Computed values

crystal & system & functional & remark & Ga 1s binding energy shift in the initial-state approximation, relative to the Ga mean in the pristine film [eV] & Ga 1s binding energy shift without final-state effects, relative to the same atom in the absence of the defect [eV] \\
\hline
amorphous In-Ga mixed oxide with a molar In-to-Ga ratio of 1:2 & Ga atom (bonded to 5 O; 3.30 Å from the defect) at an O vacancy with one H 3.6 Å away (charge -1; as H on metal; the missing O was bonded to 1 In and 2 Ga; the metals nearest to the vacant site are In at 1.5 Å, Ga at 1.7 Å, In at 2.5 Å, Ga at 3.0 Å and Ga at 3.3 Å) & r2SCAN & not checked against measurements; a learned potential made the glass; metals trap two of the electrons, and in HSE06 such forms are almost never as stable as charge +1; without the cell's charged background, about 0.2 eV higher per unit of positive charge; with the core hole its sign may differ & 0.00 & 0.16 \\
amorphous multicomponent oxide with In, Ga and Zn cations in a mole ratio of 1:4:1 & Ga atom (neighbours O at 1.88, 1.89, 2.02 and 2.06 Å; H at 1.66 Å; nearest metal Zn at 3.04 Å; 1.66 Å from the defect) at interstitial H (charge -1; as H on metal; nearest metals Ga at 1.7 Å, Ga at 1.8 Å, Ga at 2.6 Å, Zn at 2.7 Å and In at 3.1 Å) & r2SCAN & not checked against measurements; a learned potential made the glass; usually not the lowest form at this charge; without the cell's charged background, about 0.2 eV higher per unit of positive charge; with the core hole its sign may differ & 0.22 & 0.06 \\
amorphous In-Ga mixed oxide with a molar In-to-Ga ratio of 1:5 & Ga atom (bonded to 5 O; 3.55 Å from the defect) at an O vacancy (charge 0; the missing O was bonded to 1 In and 2 Ga; nearest metals Ga at 1.5 Å, Ga at 1.7 Å, In at 2.2 Å, Ga at 3.5 Å and Ga at 3.6 Å) & r2SCAN & not checked against measurements; a learned potential made the glass; with the core hole its sign may differ & 0.04 & 0.07 \\
amorphous In-Ga-Zn oxide (In:Ga:Zn = 2:3:1) & Ga atom (bonded to 4 O; 2.32 Å from the defect) at interstitial H (charge -1; as a hydroxyl; nearest metals Ga at 2.3 Å, Zn at 2.5 Å, Zn at 2.8 Å, Ga at 2.9 Å and In at 2.9 Å) & r2SCAN & not checked against measurements; a learned potential made the glass; it may ionize in a larger cell; metals trap two of the electrons, and in HSE06 such forms are almost never as stable as charge +1; without the cell's charged background, about 0.2 eV higher per unit of positive charge; with the core hole its sign may differ & 0.13 & -0.13 \\
amorphous Ga-Zn mixed oxide with a molar Ga-to-Zn ratio of 1:1 & Ga atom (bonded to 4 O; 3.56 Å from the defect) at an O vacancy (charge +2; the missing O was bonded to 2 Ga and 1 Zn; nearest metals Zn at 2.5 Å, Ga at 2.9 Å, Ga at 2.9 Å, Zn at 2.9 Å and Ga at 3.1 Å) & r2SCAN & not checked against measurements; a learned potential made the glass; includes a lasting rearrangement of the glass; without the cell's charged background, about 0.2 eV higher per unit of positive charge; with the core hole its sign may differ & 0.69 & 0.00 \\
amorphous Ga-Zn mixed oxide with a molar Ga-to-Zn ratio of 1:2 & Ga atom (with a share of the trapped electrons; neighbours O at 1.86, 1.87 and 1.99 Å; nearest metal Zn at 2.44 Å; 2.39 Å from the defect) at interstitial H (charge -1; as a hydroxyl; nearest metals Ga at 2.4 Å, Zn at 2.5 Å, Zn at 2.5 Å, Zn at 2.7 Å and Zn at 2.7 Å) & r2SCAN & not checked against measurements; a learned potential made the glass; metals trap two of the electrons, and in HSE06 such forms are almost never as stable as charge +1; includes a lasting rearrangement of the glass; without the cell's charged background, about 0.2 eV higher per unit of positive charge; with the core hole its sign may differ & -0.18 & 0.59 \\
amorphous Ga-Zn oxide (Ga:Zn = 5:1) & Ga atom (bonded to 4 O; 2.33 Å from the defect) at an O vacancy holding one H (charge +1; as H on metal; the missing O was bonded to 2 Ga and 1 Zn; nearest metals Ga at 1.7 Å, Zn at 2.0 Å, Ga at 2.5 Å, Ga at 2.8 Å and Ga at 3.2 Å) & r2SCAN & not checked against measurements; a learned potential made the glass; without the cell's charged background, about 0.2 eV higher per unit of positive charge; with the core hole its sign may differ & 0.48 & 0.67 \\
amorphous In-Ga mixed oxide with a molar In-to-Ga ratio of 3:1 & Ga atom (bonded to 4 O; 3.72 Å from the defect) at an O vacancy holding one H (charge +1; as H on metal; the missing O was bonded to 3 In and 1 Ga; nearest metals Ga at 1.8 Å, In at 2.2 Å, In at 2.3 Å, In at 2.8 Å and Ga at 3.4 Å) & r2SCAN & not checked against measurements; a learned potential made the glass; without the cell's charged background, about 0.2 eV higher per unit of positive charge; with the core hole its sign may differ & 0.29 & 0.09 \\
amorphous Ga-Zn mixed oxide with a molar Ga-to-Zn ratio of 2:1 & Ga atom (bonded to 4 O; 3.52 Å from the defect) at an O vacancy holding one H (charge +1; as H on metal; the missing O was bonded to 2 Ga and 2 Zn; nearest metals Ga at 2.2 Å, Zn at 2.4 Å, Ga at 2.4 Å, Zn at 2.6 Å and Ga at 3.5 Å) & r2SCAN & not checked against measurements; a learned potential made the glass; without the cell's charged background, about 0.2 eV higher per unit of positive charge; with the core hole its sign may differ & -0.05 & 0.12 \\
amorphous multicomponent oxide with In, Ga and Zn cations in a mole ratio of 1:3:2 & Ga atom (bonded to 4 O; to 5 O without the defect; 2.34 Å from the defect) at an O vacancy (charge +2; the missing O was bonded to 3 Ga and 1 Zn; nearest metals Ga at 2.1 Å, Ga at 2.3 Å, Ga at 2.3 Å, Zn at 2.4 Å and Ga at 3.0 Å) & r2SCAN & not checked against measurements; a learned potential made the glass; without the cell's charged background, about 0.2 eV higher per unit of positive charge; with the core hole its sign may differ & 0.46 & 0.45 \\
non-crystalline Ga$_{2}$O$_{3}$ & Ga atom (bonded to 5 O; to 4 O without the defect; 3.73 Å from the defect) at an O vacancy holding one H (charge -1; as H on metal; the missing O was bonded to 3 Ga; nearest metals Ga at 1.6 Å, Ga at 1.9 Å, Ga at 2.1 Å, Ga at 3.2 Å and Ga at 3.4 Å) & r2SCAN & not checked against measurements; a learned potential made the glass; metals trap two of the electrons; without the cell's charged background, about 0.2 eV higher per unit of positive charge; with the core hole its sign may differ & -0.07 & -0.21 \\
amorphous In-Ga-Zn oxide (In:Ga:Zn = 3:2:1) & Ga atom (bonded to 5 O; 3.13 Å from the defect) at interstitial H (charge -1; as H on metal; nearest metals In at 1.8 Å, In at 1.9 Å, Ga at 2.9 Å, Ga at 3.0 Å and Ga at 3.1 Å) & r2SCAN & not checked against measurements; a learned potential made the glass; usually not the lowest form at this charge; includes a lasting rearrangement of the glass; without the cell's charged background, about 0.2 eV higher per unit of positive charge; with the core hole its sign may differ & -0.14 & -0.34 \\
amorphous multicomponent oxide with In, Ga and Zn cations in a mole ratio of 2:1:3 & Ga atom (bonded to 4 O; 3.99 Å from the defect) at an O vacancy (charge 0; the missing O was bonded to 1 In, 1 Ga and 2 Zn; nearest metals Zn at 1.6 Å, Zn at 1.6 Å, In at 2.0 Å, Ga at 2.3 Å and Zn at 3.3 Å) & r2SCAN & not checked against measurements; a learned potential made the glass; with the core hole its sign may differ & -0.53 & -0.07 \\
amorphous InGaZnO4 (cooled at 3 K/ps) & Ga atom (bonded to 5 O; 3.73 Å from the defect) at interstitial H (charge +1; as a hydroxyl; nearest metals In at 2.6 Å, In at 2.6 Å, In at 2.6 Å, Zn at 2.7 Å and Zn at 3.0 Å) & r2SCAN & not checked against measurements; a learned potential made the glass; without the cell's charged background, about 0.2 eV higher per unit of positive charge; with the core hole its sign may differ & -0.19 & 0.05 \\